First-principles data

At the GGA-PBE level, a Pb_Pt center in PtPd2 (#164) (x_Pb = 11.1%) (remark: doubtful) shows a density of states within about 0.4 eV of the Fermi level of 1.369 states/eV per atom. According to LDA, a Hf_Ti center in fcc titanium (1-in-27 replacement) has a density of states within about 0.4 eV of the Fermi level of 1.720 states/eV per atom. According to GGA-PBE, PtAgCuIn (#47) has a density of states within about 0.4 eV of the Fermi level of 0.365 states/eV per atom. At the r2SCAN+rVV10+SOC level, a Ti_Hf center in HfNbSnS6 (#156) (1-in-4 replacement) shows a density of states within about 0.4 eV of the Fermi level of 0.260 states/eV per atom. At the r2SCAN+SOC level, a Cl_O center in CdZnO2 (#166) (x_Cl = 25%) shows a density of states within about 0.4 eV of the Fermi level of 0.075 states/eV per atom. According to MS2, an Al_Si center (site 1 of 4) in Si4CGe3 (#160) (x_Al = 25%) has a density of states within about 0.4 eV of the Fermi level of 0.171 states/eV per atom. At the r2SCAN+D3(BJ) level, GaAlNAs (#156) shows a density of states within about 0.4 eV of the Fermi level of 0.077 states/eV per atom. At the GGA-PBE level, a neutral O interstitial in ZrTaC2 (P4/mmm) (under -1.6% of biaxial strain in the (001) plane, 32-atom cell) shows a density of states within about 0.4 eV of the Fermi level of 0.265 states/eV per atom. At the GGA-PBEsol level, CrTaSe4 (#187) (remark: doubtful) shows a density of states within about 0.4 eV of the Fermi level of 0.476 states/eV per atom. At the LDA level, InBP2 (#156) shows a density of states within about 0.4 eV of the Fermi level of 0.124 states/eV per atom. At the GGA-PBE level, a Nb_Ti center in TiNiSi2 (#123) (1-in-8 replacement) shows a density of states within about 0.4 eV of the Fermi level of 0.503 states/eV per atom. At the r2SCAN+rVV10 level, a V_Ta^{×} center in TaWC2 (#25) (calculated in a cell of 32 atoms) shows a density of states within about 0.4 eV of the Fermi level of 0.417 states/eV per atom. At the r2SCAN+rVV10 level, MgCu2-type SrPt2 shows a density of states within about 0.4 eV of the Fermi level of 0.533 states/eV per atom. At the GGA-PBE level, Hf4Se3Te5 (#156) shows a density of states within about 0.4 eV of the Fermi level of 0.248 states/eV per atom. According to revPBE+SOC, A15 trichromium silicide has a density of states within about 0.4 eV of the Fermi level of 0.708 states/eV per atom. At the GGA-PBEsol level, IrAgCuAl9 (P4mm) shows a density of states within about 0.4 eV of the Fermi level of 0.333 states/eV per atom. At the PBE+D3(BJ) level, an As_S center in Pt2SSe2Te (#156) (1-in-4 replacement) shows a density of states within about 0.4 eV of the Fermi level of 0.279 states/eV per atom. According to r²SCAN, Cu substituting for Ni (next to 4 Co, 4 Ni and 4 Pt) in Co3Pt2Ni3 (P-4m2) (under +0.8% of biaxial strain in the (001) plane, 16.7% Cu) has a density of states within about 0.4 eV of the Fermi level of 0.848 states/eV per atom, a spin polarisation near the Fermi level of -65.24 %, a net spin moment of the cell of 16.89 μB and a largest spin moment on one atom of 2.043 μB. According to GGA-PBE, a P_i^{×} center in MoP (molybdenum phosphide) (#156) (calculated in a cell of 36 atoms) has a density of states within about 0.4 eV of the Fermi level of 0.423 states/eV per atom. According to r²SCAN, NiCuAl3 (#164) has a density of states within about 0.4 eV of the Fermi level of 0.185 states/eV per atom. At the r²SCAN level, Co3Cu2 (P-3m1) shows a density of states within about 0.4 eV of the Fermi level of 0.602 states/eV per atom, a spin polarisation near the Fermi level of -54.90 % and a largest spin moment on one atom of 1.785 μB. At the LDA level, a Ga_Al center in Al2Cu (#164) (+2% equibiaxial strain in (0001) ∥ cubic {111}, replacing 1 in every 18) (remark: doubtful) shows a density of states within about 0.4 eV of the Fermi level of 0.293 states/eV per atom. According to GGA-PBE, a V_Y^{×} center in LaYNi2C4 (#25) (calculated in a cell of 32 atoms) has a density of states within about 0.4 eV of the Fermi level of 0.318 states/eV per atom. At the WC level, a neutral Sn-on-Si antisite in GeSiCSn (R3m) (28-atom cell) shows a density of states within about 0.4 eV of the Fermi level of 0.072 states/eV per atom. At the vdW-DF-cx level, Nb4C3Si (#194) (remark: doubtful) shows a density of states within about 0.4 eV of the Fermi level of 0.403 states/eV per atom. According to r²SCAN, a V_Pd^{×} center in Li2CdPd (#225) (calculated in a cell of 32 atoms) has a density of states within about 0.4 eV of the Fermi level of 0.320 states/eV per atom. At the rVV10 level, an O_i^{×} center in ZrMoSe4 (#187) (calculated in a cell of 24 atoms) shows a density of states within about 0.4 eV of the Fermi level of 0.170 states/eV per atom. According to GGA-PBEsol, an Al_Ni center in HfNiSi2 (#31) (x_Al = 25%) has a density of states within about 0.4 eV of the Fermi level of 0.432 states/eV per atom. According to GGA-PBE, CoNi3Al4 (#69) has a density of states within about 0.4 eV of the Fermi level of 0.528 states/eV per atom, a spin polarisation near the Fermi level of -6.85 % and a largest spin moment on one atom of 0.379 μB. At the GGA-PBE level, Au substituting for Cu (site 4 of 4) in Pt2NiCu9 (P4/mmm) (11.1% Au) (remark: doubtful) shows a density of states within about 0.4 eV of the Fermi level of 0.475 states/eV per atom. At the WC level, Be3Y2As4 (#187) (remark: doubtful) shows a density of states within about 0.4 eV of the Fermi level of 0.193 states/eV per atom and a highest zone-centre vibration of the computed cell of 736.5 cm⁻¹. At the GGA-PBE level, Cd2PbO4 (#139) shows a density of states within about 0.4 eV of the Fermi level of 0.084 states/eV per atom.